Calculated properties

When trigonal erbium oxyselenide in P-3m1 is calculated with DFT-PBE (remark: 4f moments left out), the net moment is 0.00 μB per atom.
When rhombohedral Ca3Fe5O12 in R3 is calculated with r²SCAN+U, the net moment is 0.60 μB per atom.